Calculated properties

Formula  System  Functional  Remark  Trapping energy of the defect at the domain wall, positive if attractive [eV]  abs(ΔE) between the two domains [eV]
boron–scandium pair on the aluminum sublattice at the 180-degree (10-10) domain wall in wurtzite-type AlN  the zigzag inversion boundary IDB*, charge 0, defect at (0.333, 0.667, 0) and (-0.667, -0.333, 0) of the non-polar parent's cell, one defect per 93 Å² of wall  r²SCAN+rVV10  not checked against measurements  0.191  0.000